DFT-PBEsol predicts that Fe2LaO6Ru [R3, No. 146] has a mean density of states in a window of roughly ±0.2 eV centred on E_F of 0.513 states/eV per atom, a spin polarisation near the Fermi level of -77.10 % and a maximum atom-resolved spin moment of 3.466 μB.
revPBE predicts that Fe4SrZr [F-43m, No. 216] has an electronic DOS g(E_F) of 1.445 states/eV per atom, a spin polarisation near the Fermi level of -46.45 % and a maximum atom-resolved spin moment of 2.174 μB.